DFT results

Formula & Symmetry & Functional & Result \\
\hline
Na$_{2}$SeO$_{3}$ & P2$_{1}$/c, no. 14 & r2SCAN + SOC & spin splitting of the valence band 0.00 meV; valence-band spin-splitting constant 0.00 eV Å; spin splitting of the conduction band 0.00 meV; CB spin-splitting coefficient α 0.00 eV Å \\
RbNbOBr$_{4}$ & C2, no. 5 & r2SCAN + SOC & spin splitting of the valence band 44 meV; valence-band spin-splitting constant 0.56 eV Å; spin splitting of the conduction band 17 meV \\
C4H11ClSi & Pna21 & r2SCAN + SOC & spin splitting of the valence band 0.00 meV; spin splitting of the conduction band 0.00 meV \\
SrPtF$_{6}$ & P-31c, no. 163 & r2SCAN + SOC & spin splitting of the valence band 0.00 meV; valence-band spin-splitting constant 0.00 eV Å; spin splitting of the conduction band 0.00 meV; CB spin-splitting coefficient α 0.00 eV Å \\
BaB$_{12}$H$_{12}$ & P31c, no. 159 & r2SCAN + SOC & spin splitting of the valence band 0.00 meV; spin splitting of the conduction band 0.00 meV \\
Li$_{2}$BaZrF$_{8}$ & I-4, no. 82 & r2SCAN + SOC & spin splitting of the valence band 0.00 meV; spin splitting of the conduction band 3 meV \\
Na$_{2}$Cr$_{2}$O$_{7}$·2H$_{2}$O & P2$_{1}$, no. 4 & r2SCAN + SOC & spin splitting of the valence band 0.00 meV; spin splitting of the conduction band 0.00 meV \\
InSbSe & Pm, no. 6 & r2SCAN + SOC & spin splitting of the valence band 30 meV; valence-band spin-splitting constant 0.46 eV Å; spin splitting of the conduction band 26 meV; CB spin-splitting coefficient α 0.54 eV Å \\